Calculated properties

- baddeleyite-type hafnium dioxide, Si-Sr pair (Si_Hf–Sr_Hf): DFT (r2SCAN) (remark: the host may rearrange around Si_Hf–Sr_Hf(0)) metastable E(0/−) - E_VBM 0.77 eV